Compound & Space group & Case & Theory & Remark & Result & expt. \\
\hline
α-Cu3V2O8 & P-1 & temperature: 300 & Boltzmann equation in the hybrid HSE06 & - & mean frequency-normalised phonon linewidth at 300 K from HSE06 Boltzmann transport 1.80 %; relative coherence contribution to the lattice thermal conductivity at 300 K (BTE, HSE06) 5.00 % & - \\
alpha-Mg$_{2}$V$_{2}$O$_{7}$ & - & - & DFT-HSE06 & - & HSE06 lattice thermal conductivity in the a direction at 300 K from the phonon BTE 5.48 W/m-K; lattice thermal conductivity along the b axis at 300 K from the Boltzmann transport equation with HSE06 6.44 W/m-K; phonon thermal conductivity along c at 300 K from Boltzmann transport calculations with the HSE06 hybrid functional 5.36 W/m-K; MFP below which phonons contribute 50% of κ$_{lat}$ at 300 K (HSE06, BTE) 39.5 nm; mean lattice contribution to the thermal conductivity at 300 K with all elements monoisotopic (Boltzmann equation, HSE06) 5.85 W/m-K; τ$_{4ph}$⁻¹/τ$_{tot}$⁻¹ for heat-carrying phonons at T = 300 K (HSE06, Boltzmann equation) 3.6 % & - \\
Ca$_{3}$Ni$_{8}$Pt & R$\bar{3}$m & - & DFT-r2SCAN & - & bulk modulus 123 GPa & - \\
Y$_{4}$ZnGa$_{3}$ & Imm2 & - & DFT-r2SCAN & - & formation enthalpy -0.66 eV atom⁻¹ & - \\
WSiO$_{5}$ & C2/c & - & DFT-HSE06 & - & computed E$_{g}$ (direct) 3.91 eV; computed E$_{g}$^SOC 3.85 eV; crystallographic density D$_{x}$ 5.40 g cm⁻³; energy above the convex hull of competing phases 76 meV atom⁻¹ & - \\
Cd$_{4}$BeS$_{5}$ & I$\bar{4}$ & - & r2SCAN's bands fitted to HSE06's (with spin-orbit coupling) & - & band gap used in the calculation (HSE06 with spin-orbit coupling) 2.61 eV & - \\
La$_{5}$Si$_{3}$ & I4/mcm & - & DFT-r2SCAN & - & crystallographic density D$_{x}$ 5.71 g cm⁻³; energy above the convex hull of competing phases -10 meV atom⁻¹; crystal binding energy relative to isolated atoms 4.88 eV atom⁻¹; D(E$_{F}$) 0.66 per eV per atom & density 5.828 g/cm³ (X-ray) \\
CsSm$_{2}$CuS$_{4}$ & Cmcm & - & DFT-HSE06 & 4f levels left out & computed E$_{gap}$ 1.84 eV & - \\
ZnAs & Pbca & - & ensemble Monte Carlo (on r2SCAN's valleys corrected by HSE06) & with couplings borrowed from higher states & drift velocity of electrons in an electric field of 20 kV/cm 0.753 10⁷ cm/s & - \\
ZnBe$_{2}$S$_{3}$ & Cc & - & DFT-r2SCAN & - & formation enthalpy -1.12 eV atom⁻¹ & - \\
NbCuSi & P4/nmm & - & DFT-r2SCAN & - & volume 13.9 A^3/atom & - \\
Mn$_{5}$O$_{8}$ & C2/m & - & r2SCAN+rVV10 & - & total magnetic moment per atom 0.00 μB/atom & - \\
Cd$_{2}$SnSiN$_{4}$ & Pmn2$_{1}$ & - & HSE06 with spin-orbit coupling, on the junction's k-mesh & - & computed SOC-included band gap of the junction's host crystal 1.34 eV & - \\
Cd4ZnSe5 & R3m & - & DFT-r2SCAN & - & total magnetic moment per atom 0.00 μB/atom & - \\
LaCu6Ag6 & Immm & - & r2SCAN, from the optical spectrum & - & plasma frequency of the Drude term 4.50 eV & - \\
Y$_{2}$Cr$_{2}$O$_{7}$ & I4$_{1}$/a & - & r2SCAN+U & - & total magnetic moment per atom 0.36 μB/atom & - \\
Mg2VN3 & Cmc21 & - & DFT-r2SCAN & - & clamped-ion permittivity ε$_{∞}$ computed with the r2SCAN functional 5.69 & - \\
TmAl2Ge2 & P-3m1 & - & DFT-r2SCAN & - & crystallographic density D$_{x}$ 6.07 g cm⁻³; energy above the convex hull of competing phases -6 meV atom⁻¹; D(E$_{F}$) 0.27 per eV per atom & - \\
CrTaO$_{4}$ & P2/c & - & r2SCAN+U & - & total magnetic moment per atom 0.00 μB/atom & - \\
chalcopyrite BeSiAs$_{2}$ & I$\bar{4}$2d & - & DFT-r2SCAN & - & total magnetic moment per atom 0.00 μB/atom & - \\
Ca1 F6 Si1 & Fm-3m & - & DFT-r2SCAN & - & formation enthalpy -3.77 eV atom⁻¹ & Ca1 F6 Si1 (tetragonal): formation enthalpy -2824 kJ/mol (298.15 K) \\
SrZrTeO$_{6}$ & P312 & - & DD-RSH-CAM with spin-orbit coupling & - & computed E$_{gap}$ 6.48 eV & - \\
hcp Hf & - & - & DFT-r2SCAN & - & formation enthalpy 0.00 eV atom⁻¹ & - \\
ScHf & Pmma & - & DFT-r2SCAN & - & bulk modulus 79 GPa & - \\